DFT results

We ran HSE06 on r²SCAN geometries on substitutional Mg on the Al site at the Al-core 30° Shockley partial in AlAs in F-43m (Burgers vector 1/6⟨112⟩, line along ⟨110⟩, glide plane (111), core structure: glide set, with its core atoms paired along the line, one defect per 16.1 Å of line) (remark: not checked against measurements; includes the potential of a charged line, which depends on the cell) and found that its transition level above the bulk valence band (+1/-1, at the core) is 1.30 eV.

When B on Si's site at the threading edge (a-type) dislocation in SiC in P63mc (4H polytype, Burgers vector 1/3⟨11-20⟩, line along [0001], glide plane (1-100), lowest core structure found, one defect per 10.1 Å of line) is calculated with r2SCAN meta-GGA (remark: not checked against measurements), the transition level above the bulk valence band (0/-1, at the core) is 1.08 eV and the transition level above the bulk valence band (0/-1, in the bulk) is 0.10 eV.